Simulation summary

Calculations on Si–Co–Si-terminated CoSi2(111) dosed from the pristine state to 0.9 adsorbed N per nm² (1.10 nm² cell) with r²SCAN+rVV10 (remark: a rebuilt layer, which a real surface needn't reach; from a provisional projection; r2SCAN+rVV10's magnetism here may be an artefact) yield a mean ICOHP of the N–Si bonds of added N with 1 Co and 3 Si neighbors of -5.51 eV, a mean ICOBI bond order per N–Si bond for added N bonded to 1 Co and 3 Si of 0.64, an average N–Co ICOHP of added N atoms bonded to 1 Co and 3 Si of -3.18 eV and an average N–Co bond order (ICOBI) for added N coordinated to 1 Co and 3 Si of 0.42.